Computed values

| crystal | symmetry | case | theory | result |
|---|---|---|---|---|
| NaSrSb | #216 | - | LDA | lowest q = 0 optical phonon frequency ν_opt (minus sign if imaginary) 133.0 cm^-1 |
| TiCrNiAl | #216 | -1.2% axial strain in the [001] direction | r2SCAN | lowest q = 0 optical phonon frequency ν_opt (minus sign if imaginary) 143.1 cm^-1 |
| SiP | #166 | 4.5 GPa | SevenNet-l3i5+D3(BJ) (machine-learned potential) | lowest q = 0 optical phonon frequency ν_opt (minus sign if imaginary) 89.55 cm^-1 |
| TaNb5S6 | #162 | (0001) biaxial strain, ε = +3% | HISS | lowest q = 0 optical phonon frequency ν_opt (minus sign if imaginary) 33.73 cm^-1 |
| Tl4PI | #166 | lattice parameters set to Cs4PI values | HSE06 | lowest q = 0 optical phonon frequency ν_opt (minus sign if imaginary) -90.33 cm^-1 |
| In6NP4As | #146 | (0001) biaxial strain, ε = +1% | SevenNet-l3i5+D3(BJ) (machine-learned potential) | lowest q = 0 optical phonon frequency ν_opt (minus sign if imaginary) 59.38 cm^-1 |
| NaGeP | #156 | - | PET-MAD-S 1.6+D3(BJ) (machine-learned potential) | lowest q = 0 optical phonon frequency ν_opt (minus sign if imaginary) 120.7 cm^-1; isotropic average of the lattice thermal conductivity tensor at room temperature 7.300 W/mK; κ_lat ⊥ c at room temperature 9.363 W/mK; c-axis κ_lat at room temperature 3.173 W/mK; isotopically pure lattice thermal conductivity κ_pure at room temperature, averaged over x, y and z 7.760 W/mK |
| Fr6H2BrCl3 | #8 | - | PBEsol | lowest q = 0 optical phonon frequency ν_opt (minus sign if imaginary) 21.37 cm^-1; average electronic part of the relative permittivity 2.898; isotropically averaged refractive index n(λ → ∞) 1.702 |
| HfAuSn | #216 | - | PBEsol | lowest q = 0 optical phonon frequency ν_opt (minus sign if imaginary) 124.7 cm^-1 |
| CsRbLi2Se2 | #99 | - | PBEsol | lowest q = 0 optical phonon frequency ν_opt (minus sign if imaginary) 60.80 cm^-1; average electronic part of the relative permittivity 4.397; isotropic average of the lattice thermal conductivity tensor at room temperature 1.206 W/mK; κ_lat ⊥ c at room temperature 1.501 W/mK; c-axis κ_lat at room temperature 0.618 W/mK; isotopically pure lattice thermal conductivity κ_pure at room temperature, averaged over x, y and z 1.221 W/mK |
| Ta2Ni | P4/nmm | - | MACE-MPA-0 (machine-learned potential) | lowest q = 0 optical phonon frequency ν_opt (minus sign if imaginary) 77.44 cm^-1 |
| AgGaSeTe | #9 | - | HSE06 | lowest q = 0 optical phonon frequency ν_opt (minus sign if imaginary) 32.41 cm^-1 |
| VWO2 | #166 | - | SevenNet-l3i5 (machine-learned potential) | lowest q = 0 optical phonon frequency ν_opt (minus sign if imaginary) 169.1 cm^-1 |
| WFe2Ni | #123 | 5 GPa | PET-OMat-S (machine-learned potential) | lowest q = 0 optical phonon frequency ν_opt (minus sign if imaginary) 154.7 cm^-1 |
| gamma'-MoC | P63/mmc | on the lattice of MoN | PET-OMat-S (machine-learned potential) | lowest q = 0 optical phonon frequency ν_opt (minus sign if imaginary) 128.3 cm^-1 |
| Hf2TaNbS4Se4 | #12 | - | rVV10 | lowest q = 0 optical phonon frequency ν_opt (minus sign if imaginary) 60.84 cm^-1 |
| InAs | #205 | - | GAM | lowest q = 0 optical phonon frequency ν_opt (minus sign if imaginary) 45.90 cm^-1 |
| Mg2SiSe4 | #227 | - | r2SCAN | lowest q = 0 optical phonon frequency ν_opt (minus sign if imaginary) 74.32 cm^-1; double refraction (n_e − n_o) 0.000 |
| CaMnF6 | #148 | (0001) biaxial strain, ε = +0.5% | HISS | lowest q = 0 optical phonon frequency ν_opt (minus sign if imaginary) 47.63 cm^-1 |
| SrPt3Al2 | P6/mmm | - | rev-vdW-DF2 | lowest q = 0 optical phonon frequency ν_opt (minus sign if imaginary) 42.42 cm^-1 |
| CaAuLi | #44 | - | LDA | lowest q = 0 optical phonon frequency ν_opt (minus sign if imaginary) 55.62 cm^-1 |
| LaPdSn | #194 | - | HSE06 | lowest q = 0 optical phonon frequency ν_opt (minus sign if imaginary) 39.29 cm^-1 |
| IrCd2 | #225 | - | LDA | lowest q = 0 optical phonon frequency ν_opt (minus sign if imaginary) 149.5 cm^-1 |
| Mg3Lu | Fm-3m | - | SOGGA | lowest q = 0 optical phonon frequency ν_opt (minus sign if imaginary) 158.6 cm^-1 |